First-principles data

Q: What does ωB97M-V//ωB97X-D3(BJ) give for the reaction WCl(OH)(g) → W(OH)(g) + Cl(g) (remark: not checked against measurements; a ground state's spin is unsure)?
A: The dissociation energy at 0 K is 4.92 eV.

Q: What does B2GP-PLYP-D3(BJ)//ωB97X-D3(BJ) give for the reaction SiClBrI(g) → SiBrI(g) + Cl(g) (remark: not checked against measurements)?
A: The dissociation energy at 0 K is 2.91 eV.

Task: estimate the CCSD(T)//ωB97X-D3(BJ) result for BF(NH<sub>2</sub>) → BF + NH<sub>2</sub> (gas phase) (remark: not checked against measurements).
Answer: dissociation energy at 0 K 3.21 eV

Task: estimate the CCSD(T)//ωB97X-D3(BJ) result for the gas-phase dissociation BuPO3H2 → CH3CH2CH2CH2PO2OH + H (parent molecule: butylphosphonic acid) (remark: not checked against measurements).
Answer: dissociation energy at 0 K 4.91 eV

Q: What does B2GP-PLYP-D3(BJ)//ωB97X-D3(BJ) give for the gas-phase dissociation Ga(tBu)3 → Ga(tBu)2 + tBu (remark: not checked against measurements)?
A: The dissociation energy at 0 K is 2.57 eV.

Task: estimate the CCSD(T)//ωB97X-D3(BJ) result for the gas-phase dissociation W(CO)(PH3) → W(PH3) + CO (remark: not checked against measurements; a ground state's spin is unsure).
Answer: dissociation energy at 0 K 1.58 eV

Task: estimate the CCSD(T)//ωB97X-D3(BJ) result for the reaction SeBr(NH<sub>2</sub>)(g) → Se(NH<sub>2</sub>)(g) + Br(g) (remark: not checked against measurements).
Answer: dissociation energy at 0 K 2.07 eV

Q: What does r2SCAN-D4//ωB97X-D3(BJ) give for the reaction MoHF<sub>5</sub>(g) → MoF<sub>5</sub>(g) + H(g) (remark: not checked against measurements)?
A: The dissociation energy at 0 K is 1.39 eV.

Q: What does r2SCAN-D4//ωB97X-D3(BJ) give for the gas-phase dissociation MgCp(NHMe) → Mg(NHMe) + Cp (remark: not checked against measurements)?
A: The dissociation energy at 0 K is 3.40 eV.

Task: estimate the ωB97M-V//ωB97X-D3(BJ) result for the reaction YF<sub>2</sub>(g) → YF(g) + F(g) (remark: not checked against measurements).
Answer: dissociation energy at 0 K 6.20 eV

Q: What does B2GP-PLYP-D3(BJ)//ωB97X-D3(BJ) give for the gas-phase dissociation Mo(cod)(CO)4 → Mo(cod)(CO)3 + CO (cod: 1,5-cyclooctadiene) (remark: not checked against measurements)?
A: The dissociation energy at 0 K is 1.64 eV.

Q: What does B2GP-PLYP-D3(BJ)//ωB97X-D3(BJ) give for the reaction CdBr<sub>2</sub>(g) → CdBr(g) + Br(g) (remark: not checked against measurements)?
A: The dissociation energy at 0 K is 3.36 eV.

Task: estimate the B2GP-PLYP-D3(BJ)//ωB97X-D3(BJ) result for the gas-phase dissociation i-C3F7OCH3 → CH3OC(CF3)2 + F (parent molecule: heptafluoroisopropyl methyl ether) (remark: not checked against measurements).
Answer: dissociation energy at 0 K 4.63 eV

Task: estimate the B2GP-PLYP-D3(BJ)//ωB97X-D3(BJ) result for the gas-phase dissociation LuI3 → LuI2 + I (remark: not checked against measurements).
Answer: dissociation energy at 0 K 3.82 eV

Task: estimate the PBE0-D3(BJ)//ωB97X-D3(BJ) result for the gas-phase dissociation B(CF3)2 → B(CF3) + CF3 (remark: not checked against measurements).
Answer: dissociation energy at 0 K 3.46 eV

Task: estimate the B2GP-PLYP-D3(BJ)//ωB97X-D3(BJ) result for the gas-phase dissociation SiMe3(OH) → SiMe3 + OH (remark: not checked against measurements).
Answer: dissociation energy at 0 K 5.55 eV